tetragonal AgHg<sub>2</sub>TlS<sub>4</sub> (I-42m) was studied in SCAN+rVV10, where its ΔH<sub>f</sub> equals -0.20 eV per atom.
A Rh-on-Ge substitution (site 1 of 3) in triclinic CaGe<sub>2</sub>O<sub>5</sub> (sublattice concentration 1/8) was studied in evGW0@r2SCAN, where its calculated widest band gap in the vicinity of the Fermi level equals 2.684 eV and its calculated energy gap between occupied and unoccupied states equals 2.684 eV.
The neutral S vacancy (next to 2 Mo and 1 Ti) in orthorhombic TiMo<sub>3</sub>S<sub>6</sub>Se<sub>2</sub> (Pmm2) (cell size N<sub>atoms</sub> = 24) was studied in rVV10, where its DOS near E<sub>F</sub> (about ±0.4 eV) equals 0.281 states/eV per atom.
The (100) surface of Ta6CrRu (I4/mmm) (8.9 Å film) was studied in r2SCAN+rVV10, where its DOS near E<sub>F</sub> (about ±0.2 eV) equals 0.918 states/eV per atom.
Within r2SCAN meta-GGA, the neutral Pt vacancy (next to 4 Pd and 8 Pt) in tetragonal Pt<sub>6</sub>PdSn (P4/mmm) (cell size N<sub>atoms</sub> = 32) is found to have an average nearest-neighbor outward relaxation at the defect site of -0.046 Å and a largest atomic shift in the host crystal of 0.094 Å.
Sc substituting for Ca in SrCaSi4 (P-3m1) (1 in 4) was studied in LAK, where its substitution energy E<sub>sub</sub> equals 0.59 eV.
A neutral Sr vacancy in SrAuAl4Ge2 (R-3m) (32-atom cell) was studied in BLYP, where its DOS near E<sub>F</sub> (about ±0.4 eV) equals 0.281 states/eV per atom.
Within r2SCAN meta-GGA, a cubic TaGe(001) slab (P2<sub>1</sub>3) (5.1 Å slab) is found to have a DOS near E<sub>F</sub> (about ±0.2 eV) of 0.551 states/eV per atom.
A nanosheet of Td-tungsten(IV) telluride (layer number N = 1) was studied in r2SCAN+rVV10, where its DOS near E<sub>F</sub> (about ±0.2 eV) equals 0.133 states/eV per atom.
a rhombohedral K<sub>4</sub>ZnSb<sub>2</sub>(11-20) slab (R-3m) (11.9 Å slab) was studied in HSE06 hybrid DFT, where its EA equals 2.14 eV.
a tetragonal LaSc<sub>5</sub>Zn<sub>4</sub>(101) slab (P4/mmm) (9.8 Å slab) was studied in DFT-LDA, where its DOS near E<sub>F</sub> (about ±0.2 eV) equals 1.295 states/eV per atom.
Within PET-MAD-S 1.6 (machine-learned potential), a Sb-on-Se substitution in triclinic NbMoS<sub>3</sub>Se (P1) (sublattice concentration 1/6) (remark: doubtful: it includes the strain energy of another functional's geometry) is found to have a substitution energy E<sub>sub</sub> of 1.84 eV.
Within HSE06 hybrid DFT, a tetragonal Mg<sub>2</sub>GeSe<sub>4</sub>(101) slab (I-42m) (15.7 Å slab) is found to have a calculated VBM–CBM gap of 2.88 eV. As measured, bulk Mg2GeSe4 (orthorhombic, Pnma) has a band gap of 2.02 eV (single crystal).
Within r2SCAN meta-GGA, a rhombohedral ScVO<sub>3</sub>(11-20) slab (R-3) (10.3 Å slab) is found to have an average nearest-neighbor distance of 1.958 Å, a slab thickness between the outermost nuclei of 9.589 Å and a minimum atomic pair distance r<sub>min</sub> of 1.708 Å.
Within HSE06 hybrid DFT, a cubic AcSCl(110) slab (F-43m) (7.4 Å slab) is found to have a calculated direct band gap of 3.961 eV.
Within DFT (PBEsol), a monoclinic Ba<sub>2</sub>RuO<sub>2</sub>Se<sub>2</sub>(010) slab (C2/m) (4.0 Å slab) is found to have an ionisation energy of 3.28 eV.
Within N12-SX, the neutral Se vacancy (site 1 of 3) in triclinic ordered Cd<sub>0.5</sub>Hg<sub>0.5</sub>Se<sub>0.75</sub>Te<sub>0.25</sub> (P1) (cell size N<sub>atoms</sub> = 32) is found to have a calculated widest band gap in the vicinity of the Fermi level of 1.075 eV and a calculated energy gap between occupied and unoccupied states of 1.075 eV.
hexagonal Mn<sub>3</sub>Ni (P6<sub>3</sub>/mmc) was studied in PET-OMat-S (machine-learned potential), where its softest optical mode frequency at q = 0 (negative if unstable) equals 146.3 1/cm.
a trigonal CaSnTeO<sub>6</sub>(11-20) slab (P312) (7.9 Å slab) was studied in HSE06 hybrid DFT, where its ionisation energy equals 7.98 eV.
Within r2SCAN meta-GGA, a H-on-O substitution (site 4 of 5) in alpha-strontium metasilicate (sublattice concentration 1/18) is found to have a substitution energy E<sub>sub</sub> of 7.36 eV.
Within rigid-ion Morse (force field), the (10-11) surface of SrAl2Ge2O8 (P-3) (11.9 Å film) is found to have a surface energy of 1.44 J/m².
Within HSE06 hybrid DFT, a monoclinic BaPdIn(010) slab (C2/m) (7.1 Å slab) is found to have a DOS near E<sub>F</sub> (about ±0.2 eV) of 0.400 states/eV per atom.
Au substituting for Pd (site 2 of 3) in La2Pd4AgSi3 (P-4m2) (1 in 16) was studied in DFT (PBEsol), where its DOS near E<sub>F</sub> (about ±0.4 eV) equals 0.565 states/eV per atom.
Within r2SCAN meta-GGA, trigonal K<sub>3</sub>ZrTa<sub>2</sub>O<sub>9</sub> (P-3m1) is found to have a DOS near E<sub>F</sub> (about ±0.4 eV) of 0.399 states/eV per atom.